Computed values

We ran WC on rock-salt ZrC (space group Fm-3m) and found that its density of electronic states g(E) within roughly 0.2 eV on either side of the Fermi level is 0.155 states/eV per atom and its average band velocity magnitude at E$_F$ is 5.587 10⁵ m/s.